Calculated properties

DFT (PBEsol) run on Cr3S4-type tricobalt tetraselenide (001), film thickness 15.8 Å finished: DOS(EF) = 0.781 states/eV per atom, spin polarisation of the electronic states near the Fermi level = -1.99 %, max. atomic spin moment ms = 0.378 Bohr magnetons